At the DFT-PBEsol level, the ordered Mg$_2$IrGe$_{0.5}$Si$_{0.5}$(11-20) surface (P-6m2) (10.5 Å thick layer) shows a work function of 4.31 eV.
At the DFT-PBEsol level, the Sc$_{Zr}$ defect in Zr$_2$Pd$_9$Zn (P4/mmm) (substituted fraction x = 1/4) shows an average DOS within approximately ±0.4 eV of the Fermi level of 0.586 states/eV per atom.
According to DFT-HSE06, Se substituting for N in RuCd2C6N6 (P-31m) (1 in 18) has a substitution energy E$_{sub}$ of 3.32 eV.
According to DFT (LDA), CuPd$_4$O$_8$ (R3m) has an average DOS within approximately ±0.4 eV of the Fermi level of 0.524 states/eV per atom and a max. atomic spin moment m$_s$ of 0.004 Bohr magnetons.
According to DFT-r2SCAN, a neutral Cu vacancy (site 4 of 5) in AuCu5Sn3Bi3 (P3m1) (36-atom cell) has an average DOS within approximately ±0.4 eV of the Fermi level of 0.389 states/eV per atom.
According to DFT-HSE06, Pb3SSeTe (C2/m) has a calculated minimum vertical band gap of 0.778 eV.
At the optB86b-vdW level, the As$_{P}$ defect in HfFeP (Pnma) (substituted fraction x = 1/8) shows an average DOS within approximately ±0.4 eV of the Fermi level of 0.686 states/eV per atom.
At the DFT-r2SCAN level, Hf$_2$MnO$_3$ (P-62c) (remark: doubtful) shows a spin polarisation in the vicinity of the Fermi level of 55.17 %.
At the SevenNet-l3i5 (machine-learned potential) level, ZrVS$_4$ (Pc) (remark: doubtful: it relaxed to a cell whose proportions differ from the given one's by over 8%) shows a V/N of 18.2 A^3/atom.
According to r2SCAN+rVV10, Mn$_2$CoSn (F-43m) (remark: doubtful: the run may have ended in a false, metastable or unconverged electronic or spin state) has an average DOS within approximately ±0.4 eV of the Fermi level of 0.407 states/eV per atom, a spin polarisation in the vicinity of the Fermi level of -13.01 % and a max. atomic spin moment m$_s$ of 3.921 Bohr magnetons.
According to DFT-PBEsol, Nb2VO6 (C2/m) has a heat of formation of -2.47 eV atom⁻¹.
At the DFT-r2SCAN level, the Va$_{Pd}^{0}$ defect (site 2 of 5) in Pd$_{12}$AuSn$_3$ (P4/mmm) (32-atom cell, chemical potentials of the pure elements) shows an energy of formation of 1.20 eV.